At the r²SCAN level, Ag6F12Te [R-3] shows a stiffness coefficient c15 of -1.7 GPa. According to r²SCAN+rVV10, C10H9ClO3 [P-1] has a stiffness coefficient c24 of 2.1 GPa, a stiffness coefficient c25 of -1.5 GPa, a stiffness coefficient c26 of -8.4 GPa, a stiffness coefficient c34 of 2.0 GPa, a stiffness coefficient c35 of 4.5 GPa and a stiffness coefficient c36 of -0.6 GPa. According to r²SCAN, Ca2F8Ru [C2/m] has a stiffness coefficient c11 of 137 GPa, a stiffness coefficient c12 of 27.7 GPa, a stiffness coefficient c13 of 60.2 GPa, a stiffness coefficient c22 of 133 GPa, a stiffness coefficient c23 of 44.6 GPa and a stiffness coefficient c33 of 128 GPa. At the r²SCAN+rVV10 level, AuScTe2 [Amm2] shows a stiffness coefficient c11 of 146 GPa, a stiffness coefficient c12 of 79.7 GPa, a stiffness coefficient c13 of 30.4 GPa, a stiffness coefficient c22 of 158 GPa, a stiffness coefficient c23 of 32.4 GPa and a stiffness coefficient c33 of 77.1 GPa. According to r²SCAN, CoGe2IrV2 [Pm] has a stiffness coefficient c11 of 313 GPa, a stiffness coefficient c12 of 143 GPa, a stiffness coefficient c13 of 136 GPa, a stiffness coefficient c22 of 304 GPa, a stiffness coefficient c23 of 134 GPa and a stiffness coefficient c33 of 327 GPa. According to r²SCAN, CaSc2Zn6 [P6/mmm] has a stiffness coefficient c11 of 166 GPa, a stiffness coefficient c12 of 42.9 GPa, a stiffness coefficient c13 of 39.5 GPa, a stiffness coefficient c33 of 89.6 GPa and a stiffness coefficient c44 of 36.5 GPa. According to r²SCAN, InNi2Pr2 [P4/mbm] has a stiffness coefficient c11 of 101 GPa, a stiffness coefficient c12 of 57.8 GPa, a stiffness coefficient c13 of 61.4 GPa, a stiffness coefficient c33 of 102 GPa, a stiffness coefficient c44 of 42.4 GPa and a stiffness coefficient c66 of 38.4 GPa. According to r²SCAN+rVV10, BiTe2 [C2/m] has a stiffness coefficient c11 of 69.6 GPa, a stiffness coefficient c12 of 27.7 GPa, a stiffness coefficient c13 of 13.8 GPa, a stiffness coefficient c22 of 54.4 GPa, a stiffness coefficient c23 of 8.8 GPa and a stiffness coefficient c33 of 26.4 GPa. At the r²SCAN level, Pd12AuB4 [Im-3] shows a stiffness coefficient c11 of 269 GPa, a stiffness coefficient c12 of 112 GPa and a stiffness coefficient c44 of 11.5 GPa. At the r²SCAN level, Al4HoNi [Cmcm] shows a stiffness coefficient c11 of 193 GPa, a stiffness coefficient c12 of 45.8 GPa, a stiffness coefficient c13 of 80.1 GPa, a stiffness coefficient c22 of 205 GPa, a stiffness coefficient c23 of 60.5 GPa and a stiffness coefficient c33 of 154 GPa. According to r²SCAN, BaLa2Pt9 [R-3m] has a stiffness coefficient c11 of 233 GPa, a stiffness coefficient c12 of 124 GPa, a stiffness coefficient c13 of 115 GPa, a stiffness coefficient c33 of 254 GPa, a stiffness coefficient c44 of 50.7 GPa and a stiffness coefficient c14 of 13.8 GPa. According to r²SCAN, BaO4Rh2 [Pmmn] has a stiffness coefficient c44 of 34.1 GPa, a stiffness coefficient c55 of 69.9 GPa and a stiffness coefficient c66 of 18.1 GPa. According to r²SCAN+rVV10, SiSe2 [I4/mcm] (remark: elastically unstable) has a stiffness coefficient c11 of 7.6 GPa, a stiffness coefficient c12 of 11.9 GPa, a stiffness coefficient c13 of 5.6 GPa, a stiffness coefficient c33 of 108 GPa, a stiffness coefficient c44 of 9.6 GPa and a stiffness coefficient c66 of 10.4 GPa. According to r²SCAN+rVV10, As4SiSr4 [P-43n] has a stiffness coefficient c11 of 99.6 GPa, a stiffness coefficient c12 of 23.6 GPa and a stiffness coefficient c44 of 27.1 GPa. According to r²SCAN, Mg5Sn2 [Ibam] has a stiffness coefficient c11 of 70.4 GPa, a stiffness coefficient c12 of 33.2 GPa, a stiffness coefficient c13 of 40.8 GPa, a stiffness coefficient c22 of 67.9 GPa, a stiffness coefficient c23 of 32.8 GPa and a stiffness coefficient c33 of 67.4 GPa. At the r²SCAN+rVV10 level, CH2N4 [P1] shows a stiffness coefficient c44 of 18.8 GPa, a stiffness coefficient c55 of 10.4 GPa, a stiffness coefficient c66 of 11.0 GPa, a stiffness coefficient c14 of -4.3 GPa, a stiffness coefficient c15 of -2.1 GPa and a stiffness coefficient c16 of 0.5 GPa.